Formula & Symmetry & Method & Remark & Lattice thermal conductivity along a at 600 K by the Boltzmann equation in r2SCAN+U [W/(m K)] & Lattice thermal conductivity along b at 600 K by the Boltzmann equation in r2SCAN+U [W/(m K)] & Lattice thermal conductivity along c at 600 K by the Boltzmann equation in r2SCAN+U [W/(m K)] & Lattice thermal conductivity in its best direction at 600 K by the Boltzmann equation in r2SCAN+U [W/(m K)] & Mean lattice thermal conductivity with one isotope of each element at 600 K by the Boltzmann equation in r2SCAN+U [W/(m K)] \\
\hline
Gd₃FeO₆ & Cmc2₁ & r2SCAN+U & without scattering by spins & 2.40 & 2.07 & 3.09 & 3.09 & 2.52 \\
chromous orthosilicate & Fddd & r2SCAN+U & without scattering by spins & 6.59 & 3.14 & 9.14 & 9.14 & 6.31 \\